Formula & Space group & Functional & Barrier height min(Φ$_{e}$, Φ$_{h}$) from InP at the HSE06 level [eV] & HSE06 valence band offset (hole barrier) from InP at the most stable surface [eV] & E$_{CBM}$ − E$_{CBM}$(InP) for the most stable facet in HSE06 [eV] \\
\hline
lead cobalt tungstate(10$\bar{1}$) surface & C2/m & band alignment (HSE06, as a correction to r2SCAN+rVV10) & 0.69 & 0.69 & 0.71 \\